With r2SCAN meta-GGA, we obtain for Hf₄FeNiP₂ (Pm, No. 6) a Fermi-level density of states g(EF) in the presence of SOC of 0.54 per eV per atom and a spin-orbit-corrected cohesive energy E_coh of 5.91 eV/atom.